Computed values

Within r2SCAN with semicore states, an O atom (bonded to 3 In and 1 Zn at 2.05 to 2.15 Å) in reduced-density amorphous InGaZnO4 (ρ = 5.53 g cm⁻³) (non-defective cell, melt-quench realization 6) (remark: such values missed their lab check; a learned potential made the glass) is found to have a C_Q (e²qQ/h) of ¹⁷O of -2.91 MHz.